Simulation summary

At the WC level, an Al_Pt center (12-fold site) in Pt3SrP [C2/m] (1 in 18) shows a density of states within about 0.4 eV of the Fermi level of 0.401 states/eV per atom. At the PET-OMAD-S (machine-learned potential) level, ZnMgS2 [Pmn2_1] shows a formation energy of -1.11 eV per atom. According to r²SCAN, the (100) surface plane of Sn5AuSb4 [I4/mmm] (8.5 Å film) has a surface energy of 0.33 J/m². According to GGA-PBEsol, Au4PdCa5 [P4/mmm] has a formation energy of -0.72 eV per atom. At the GGA-PBEsol level, Ta2EuO6 [P4/mmm] shows a lattice constant a of 3.926 Å and a lattice constant c of 7.926 Å. At the rVV10 level, a nanosheet of ReTl2Br6 [C2/m] (2 layers) (remark: not the ground state) shows an ionization potential of 5.72 eV. According to HSE, AlBiO3 [C2/m] has a calculated band gap of 3.73 eV. According to r²SCAN, Bi3Ga3Zr10 [P-62m] has a formation energy of -0.54 eV per atom. According to GGA-PBEsol, a neutral V_Y center in YLaP2 [R-3m] (28-atom cell) has a density of states within about 0.4 eV of the Fermi level of 0.452 states/eV per atom. At the HSE level, a Pt_Cu center in Cu2Au3 [I4/mmm] (1 in 10) shows a density of states within about 0.4 eV of the Fermi level of 0.220 states/eV per atom. According to PET-MAD-S 1.6 (machine-learned potential), the (100) surface plane of Sn3RhLa [I4mm] (9.5 Å film) has a surface energy of 0.83 J/m². According to HSE, a Cu_Mg center in PtLa2MgO6 [P2_1/c] (1 in 4) has a calculated widest gap near the Fermi level of 2.075 eV, a calculated gap between filled and empty levels of 2.075 eV, a net spin moment of the cell of 1 μB and a largest spin moment on one atom of 0.771 μB. According to GGA-PBEsol, SrAuGa2Sn [Imm2] has a formation energy of -0.55 eV per atom. According to MGGAC, bct Sn [I4/mmm] has a density of states within about 0.2 eV of the Fermi level of 0.505 states/eV per atom and a mean Fermi velocity of 16.26 10⁵ m/s. According to r²SCAN, a Mn_Pd center in orthorhombic PdSi (1 in 16) has a substitution energy of 0.75 eV. According to LDA, the (100) surface of RbCuO2 [Cmcm] (12.1 Å film) has an electron affinity of 3.51 eV. At the r²SCAN level, the (101) surface of WGe2 [I4/mmm] (15.3 Å film) shows a calculated band gap of 0.00 eV. According to GGA-PBEsol, a Mo_Ga center in chalcopyrite GaCuTe2 [I-42d] (1 in 10) has a net spin moment of the cell of 1 μB and a largest spin moment on one atom of 0.683 μB. According to PET-MAD-S 1.6 (machine-learned potential), the (100) surface plane of In2Pd7Ba3 [C2/m] (14.0 Å film) has a surface energy of 0.90 J/m². According to PBEsol+DMFT, Cr2Ti6C3N5 [P1] has a largest lasting moment of a d shell in the paramagnet of 1.848 μB and a largest instantaneous moment of a d shell of 2.470 μB. According to GGA-PBEsol, In6GaAs2PSb4 [Cm] has a volume of 30.4 Å³ per atom. According to HSE, S substituting for P (4-fold site) in SrRh4P3 [P4/mmm] (1 in 12) has a substitution energy of 0.48 eV. At the DSH level, GaB4P5 [Imm2] shows a calculated widest gap near the Fermi level of 1.065 eV and a calculated gap between filled and empty levels of 1.065 eV. At the GGA-PBEsol level, the (100) surface plane of PtFe3 [I4/mmm] (9.1 Å film) shows a mean distance to the nearest neighbour of 2.526 Å, a distance between the film's outermost nuclei of 7.339 Å and a shortest distance between two atoms of 2.492 Å.